Computed values

[LAK on r2SCAN+rVV10 geometries] 2H-MoSe2 (P63/mmc) with Br on 2.08% of the Se sites (6.7×10²⁰ cm⁻³), bulk layered crystal, periodic array of neutral dopants, at the undoped r2SCAN+rVV10 lattice, no spin-orbit coupling (remark: the same calculation in HSE06 missed its lab check): free-carrier optical mass for light polarised along c (rigid-band host, equal electron concentration) = 0.606 m0, m_opt,⊥c (undoped host, RBA, matched electron concentration) = 0.727 m0
[r2SCAN] InGaZnO4 (R3m) with Sn on 6.25% of the Zn sites (7.7×10²⁰ cm⁻³), crystal with Ga and Zn in separate layers, periodic array of neutral dopants, at the undoped r2SCAN lattice, no spin-orbit coupling (remark: the same calculation in HSE06 missed its lab check): free-carrier optical mass for light polarised along c (rigid-band host, equal electron concentration) = 0.606 m0, m_opt,⊥c (undoped host, RBA, matched electron concentration) = 0.458 m0
[TASK on r2SCAN geometries] heavily germanium-doped InN (P63mc, 6.25% of the indium replaced, 2.0×10²¹ dopant atoms/cm³), periodically repeated neutral dopants, lattice constants fixed at the undoped r2SCAN values, no SOC (remark: the same calculation in HSE06 missed its lab check): free-carrier optical mass for light polarised along c (rigid-band host, equal electron concentration) = 0.498 m0, m_opt,⊥c (undoped host, RBA, matched electron concentration) = 0.539 m0
[LAK on r2SCAN geometries] InN (space group P6_3mc) doped with 4.5×10²⁰ cm⁻³ of Sn replacing 1.39% of the In atoms, periodically repeated neutral dopants, lattice constants fixed at the undoped r2SCAN values, no SOC (remark: the same calculation in HSE06 missed its lab check): free-carrier optical mass for light polarised along c (rigid-band host, equal electron concentration) = 0.307 m0, m_opt,⊥c (undoped host, RBA, matched electron concentration) = 0.334 m0
[LAK on r2SCAN geometries] ZnO (space group P6_3mc) doped with 8.8×10²⁰ cm⁻³ of Ge replacing 2.08% of the Zn atoms, periodic dopant array, charge state q = 0, cell fixed to the undoped r2SCAN lattice, local symmetry 3m, no SOC (remark: the same calculation in HSE06 missed its lab check): free-carrier optical mass for light polarised along c (rigid-band host, equal electron concentration) = 0.508 m0, m_opt,⊥c (undoped host, RBA, matched electron concentration) = 0.526 m0
[LAK on r2SCAN geometries] Zn2SnO4 (P4122) with Sb/(Sb+Zn) = 3.12% (7.7×10²⁰ cm⁻³), neutral dopants periodically arranged on sites of symmetry 2 with 4-fold oxygen coordination, undoped lattice constants from r2SCAN, SOC omitted (remark: the same calculation in HSE06 missed its lab check): free-carrier optical mass for light polarised along c (rigid-band host, equal electron concentration) = 0.403 m0, m_opt,⊥c (undoped host, RBA, matched electron concentration) = 0.398 m0
[r2SCAN on r2SCAN+rVV10 geometries] 2H-WSe2 (P63/mmc) with a substitutional P_Se density of 6.7×10²⁰ cm⁻³ (2.08% of the Se sublattice), layered bulk, neutral dopants in a periodic supercell, undoped r2SCAN+rVV10 lattice parameters, without SOC (remark: the same calculation in HSE06 missed its lab check): optical mass for E ∥ c in the rigid-band model of the undoped crystal at matched hole density = 1.19 m0, conductivity effective mass perpendicular to c for the undoped host with rigid bands at the same hole concentration = 0.754 m0
[LAK on r2SCAN+rVV10 geometries] 2H-MoSe2 (P63/mmc) with a substitutional Sb_Se density of 3.2×10²⁰ cm⁻³ (1% of the Se sublattice), layered bulk, neutral dopants in a periodic supercell, undoped r2SCAN+rVV10 lattice parameters, without SOC (remark: the same calculation in HSE06 missed its lab check): optical mass for E ∥ c in the rigid-band model of the undoped crystal at matched hole density = 1.14 m0, conductivity effective mass perpendicular to c for the undoped host with rigid bands at the same hole concentration = 0.869 m0